Simulation summary

crystal; space group; system; observed; method; result
tetragonal HgAgO; P4/mmm, #123; -; -; SevenNet-0 (machine-learned potential); wavenumber of the lowest-lying optical phonon at the Brillouin zone centre (negative if imaginary) -90.48 cm-1
tetragonal PdSi; P4/nmm, #129; -; -; PET-OMat-S (machine-learned potential); wavenumber of the lowest-lying optical phonon at the Brillouin zone centre (negative if imaginary) 124.1 cm-1
α-quartz SiO2; P3221; -; -; DFT (PBEsol); wavenumber of the lowest-lying optical phonon at the Brillouin zone centre (negative if imaginary) 121.3 cm-1
tetragonal Sc2PBr; P4/mmm, #123; at 12 GPa; -; DFT (PBEsol); wavenumber of the lowest-lying optical phonon at the Brillouin zone centre (negative if imaginary) 124.0 cm-1
LiCrAsBr; P3m1; on the lattice of LiCrAsI; -; MACE-MPA-0 (machine-learned potential); wavenumber of the lowest-lying optical phonon at the Brillouin zone centre (negative if imaginary) 63.47 cm-1
SiC; P3m1; -; "SiC (3C, F-43m): electronic permittivity 6.52; SiC (phase not stated): refractive index 2.68 (average index); SiC (α (4H or 6H)): size of the birefringence 0.043 (single crystal, at 589 nm)"; DFT (PBE); "wavenumber of the lowest-lying optical phonon at the Brillouin zone centre (negative if imaginary) 164.7 cm-1; mean electronic dielectric constant ε_∞ 7.081; long-wavelength index of refraction (isotropic average) 2.661; double refraction (n_e − n_o) 0.039"
NiAs-type MoN; P6_3/mmc, #194; +1% uniaxial strain along [0001], other dimensions held; -; MACE-MPA-0 (machine-learned potential); wavenumber of the lowest-lying optical phonon at the Brillouin zone centre (negative if imaginary) 54.28 cm-1
trigonal Ni2Pd; P-3m1, #164; -; -; EAM (force field); wavenumber of the lowest-lying optical phonon at the Brillouin zone centre (negative if imaginary) 83.96 cm-1
zinc-blende ZnS; F-43m; +2% uniaxial strain along [111], other dimensions held; unstrained ZnS (zincblende, F-43m): electronic permittivity 5.07, refractive index 2.3; DFT (PBEsol); "wavenumber of the lowest-lying optical phonon at the Brillouin zone centre (negative if imaginary) 266.4 cm-1; mean electronic dielectric constant ε_∞ 6.081; long-wavelength index of refraction (isotropic average) 2.466"
HfZrO4; P-4m2; at 12 GPa; -; DFT (PBEsol); wavenumber of the lowest-lying optical phonon at the Brillouin zone centre (negative if imaginary) 132.1 cm-1
orthorhombic CdZnSb2O7; Imma, #74; -; -; MACE-MPA-0 (machine-learned potential); wavenumber of the lowest-lying optical phonon at the Brillouin zone centre (negative if imaginary) -71.20 cm-1
orthorhombic TiTaO4; Pmmm, #47; -; -; PET-OMat-S (machine-learned potential); wavenumber of the lowest-lying optical phonon at the Brillouin zone centre (negative if imaginary) -136.2 cm-1
InS; -; sheet; -; DFT (PBEsol); wavenumber of the lowest-lying optical phonon at the Brillouin zone centre (negative if imaginary) 42.59 cm-1
WC-type NbN; P-6m2; -0.5% uniaxial strain along [0001]; -; DFT-LDA; wavenumber of the lowest-lying optical phonon at the Brillouin zone centre (negative if imaginary) 539.0 cm-1
w-BN; P63mc; +1.5% biaxial strain in the (0001) plane, other dimensions held; unstrained BN (zincblende, F-43m): electronic permittivity 4.5; PBE+D3(BJ); "wavenumber of the lowest-lying optical phonon at the Brillouin zone centre (negative if imaginary) 470.9 cm-1; mean electronic dielectric constant ε_∞ 4.631"
tetragonal CoLa2O4; I4/mmm, #139; -; -; PET-OMat-S (machine-learned potential); wavenumber of the lowest-lying optical phonon at the Brillouin zone centre (negative if imaginary) 50.33 cm-1
rhombohedral TiSiC2; R3m, #160; +1.6% uniaxial strain along [0001]; -; PET-OMAD-S (machine-learned potential); wavenumber of the lowest-lying optical phonon at the Brillouin zone centre (negative if imaginary) 160.4 cm-1
orthorhombic SnHfO4; Cmmm, #65; +1% uniaxial strain along [001]; -; PET-OMat-S (machine-learned potential); wavenumber of the lowest-lying optical phonon at the Brillouin zone centre (negative if imaginary) 89.15 cm-1
zinc blende GaSb; F-43m, #216; +1% biaxial strain in the (001) plane; -; DFT (PBE); wavenumber of the lowest-lying optical phonon at the Brillouin zone centre (negative if imaginary) 209.7 cm-1
tetragonal ordered Sn0.75Ge0.25; P-4m2, #115; -1.6% biaxial strain in the (001) plane; -; DFT (PBE); wavenumber of the lowest-lying optical phonon at the Brillouin zone centre (negative if imaginary) 41.05 cm-1
WS2; -; two-dimensional structure, +2% uniaxial strain in its plane, at right angles to a shortest lattice vector, other dimensions held; -; MACE-MPA-0+D3(BJ) (machine-learned potential); wavenumber of the lowest-lying optical phonon at the Brillouin zone centre (negative if imaginary) 262.7 cm-1
orthorhombic SbGaNAs; Pmm2, #25; -; -; MACE-MPA-0 (machine-learned potential); wavenumber of the lowest-lying optical phonon at the Brillouin zone centre (negative if imaginary) -99.78 cm-1
trigonal Cu2Li; P-3m1, #164; on the lattice of LiAg2; -; PET-OMAD-S (machine-learned potential); wavenumber of the lowest-lying optical phonon at the Brillouin zone centre (negative if imaginary) -134.2 cm-1
B2Al5As5Sb2; R3m; -; -; DFT (PBEsol); wavenumber of the lowest-lying optical phonon at the Brillouin zone centre (negative if imaginary) 37.06 cm-1
rhombohedral Ga2AsBr; R3m, #160; -1% biaxial strain in the (0001) plane; -; DFT-LDA; wavenumber of the lowest-lying optical phonon at the Brillouin zone centre (negative if imaginary) 36.24 cm-1
trigonal ordered Sn0.25Si0.75; P3m1, #156; at 1 GPa; -; DFT (PBEsol); wavenumber of the lowest-lying optical phonon at the Brillouin zone centre (negative if imaginary) 60.83 cm-1
tetragonal GaCd2CuS4; I-42m, #121; -2.4% biaxial strain in the (100) plane; -; PET-MAD-S 1.6 (machine-learned potential); wavenumber of the lowest-lying optical phonon at the Brillouin zone centre (negative if imaginary) 56.24 cm-1
trigonal AlGaNP; P3m1, #156; +2% biaxial strain in the (0001) plane; -; PET-OMAD-S+D3(BJ) (machine-learned potential); wavenumber of the lowest-lying optical phonon at the Brillouin zone centre (negative if imaginary) 113.4 cm-1
chalcopyrite MgSiN2; I-42d; -3.6% biaxial strain in the (001) plane; -; DFT-LDA; wavenumber of the lowest-lying optical phonon at the Brillouin zone centre (negative if imaginary) 303.9 cm-1
rhombohedral CuK5Sb2; R-3m, #166; -2.4% biaxial strain in the (0001) plane; -; DFT (PBEsol); wavenumber of the lowest-lying optical phonon at the Brillouin zone centre (negative if imaginary) 40.62 cm-1
MgFeF4; Cmmm; -; -; PBE+U; wavenumber of the lowest-lying optical phonon at the Brillouin zone centre (negative if imaginary) 72.77 cm-1
rhombohedral NbNaO3; R3m, #160; -; -; DFT (PBE); "wavenumber of the lowest-lying optical phonon at the Brillouin zone centre (negative if imaginary) 90.38 cm-1; mean electronic dielectric constant ε_∞ 5.127"